First-principles data

We ran hybrid DFT (HSE06) on Li2Al2Se3S (C2) and found that its average electron effective mass is 0.40 m₀.

We ran HSEsol on RhNi₃Al₄ (P4/mmm) and found that its electronic density of states near the Fermi level (within about 0.2 eV) is 0.231 states/eV per atom.

When a (001) film of CeSbTe (about 9 Å thick) is calculated with WC, the vacuum work function is 4.5 eV.

We ran hybrid DFT (HSE06) on a (101̄1)-oriented film of AlP₃ (ca. 10 Å thick, outermost aluminum exchanged for indium) (remark: doubtful: this k-mesh is coarse for a metal) and found that its VBM depth below vacuum is 4.3 eV.